Calculated properties

When Ru2SiZr (Fm-3m, #225) (temperature: 900, bands: hse06, carriers: holes, doping: 19) is calculated with phonons at Γ and the response to a field (r2SCAN), the AMSET input static dielectric constant ε0 is 57.1 and the effective POP energy is 39 meV.
We ran phonons at Γ and the response to a field (r2SCAN+rVV10) on Ca5Sb2Te2 (Cmce, #64) and found that its AMSET input static dielectric constant ε0 is 17.5 and its effective POP energy is 22 meV.